Calculated properties

Crystal; Space group; Theory; Result
TaNb6Bi; No. 200; r²SCAN; "Im ε_inter at ħω = 3 eV 19; Im ε_inter at ħω = 5 eV 11"
Pd2Cu2Sb; No. 166; r²SCAN; "Im ε_inter at ħω = 3 eV 8.8; Im ε_inter at ħω = 5 eV 7.1"
Cu2PdAlSe4; No. 121; r²SCAN; "Im ε_inter at ħω = 3 eV 0.46; Im ε_inter at ħω = 5 eV 8.0"
Hf3TiPt2N; No. 71; r²SCAN; "Im ε_inter at ħω = 0.5 eV 25; Im ε_inter at ħω = 0.75 eV 33; Im ε_inter at ħω = 1 eV 34; Im ε_inter at ħω = 1.25 eV 34; Im ε_inter at ħω = 1.5 eV 26; Im ε_inter at ħω = 2 eV 20"
WMo2; No. 69; r²SCAN; "Im ε_inter at ħω = 3 eV 24; Im ε_inter at ħω = 5 eV 26"
BaPt2Bi2; No. 139; r2SCAN+rVV10; "Im ε_inter at ħω = 0.5 eV 83; Im ε_inter at ħω = 0.75 eV 53; Im ε_inter at ħω = 1 eV 28; Im ε_inter at ħω = 1.25 eV 20; Im ε_inter at ħω = 1.5 eV 14; Im ε_inter at ħω = 2 eV 10"
Ti2NbSi; No. 123; r²SCAN; "Im ε_inter at ħω = 3 eV 16; Im ε_inter at ħω = 5 eV 10"
Ti2Mo2Rh; No. 139; r²SCAN; "Im ε_inter at ħω = 3 eV 22; Im ε_inter at ħω = 5 eV 14"
LaNi4B; No. 191; r²SCAN; "Im ε_inter at ħω = 0.5 eV 65; Im ε_inter at ħω = 0.75 eV 51; Im ε_inter at ħω = 1 eV 44; Im ε_inter at ħω = 1.25 eV 29; Im ε_inter at ħω = 1.5 eV 26; Im ε_inter at ħω = 2 eV 27"
Sc3Mg3Rh2; No. 189; r²SCAN; "Im ε_inter at ħω = 3 eV 9.8; Im ε_inter at ħω = 5 eV 6.2"
BaZnSbF; No. 129; r²SCAN; "Im ε_inter at ħω = 0.5 eV 0.02; Im ε_inter at ħω = 0.75 eV 0.02; Im ε_inter at ħω = 1 eV 0.10; Im ε_inter at ħω = 1.25 eV 0.15; Im ε_inter at ħω = 1.5 eV 0.16; Im ε_inter at ħω = 2 eV 1.0"
Zr5AlSn3; No. 193; r²SCAN; "Im ε_inter at ħω = 0.5 eV 43; Im ε_inter at ħω = 0.75 eV 34; Im ε_inter at ħω = 1 eV 23; Im ε_inter at ħω = 1.25 eV 19; Im ε_inter at ħω = 1.5 eV 22; Im ε_inter at ħω = 2 eV 20"